Simulation summary

- ordered Cs₁.₅Rb₀.₅PdH₄ (P-4): mBEEF enthalpy of mixing ΔH_mix from the P42/mnm end members Cs₂PdH₄ and Rb₂PdH₄ 2.926 meV atom⁻¹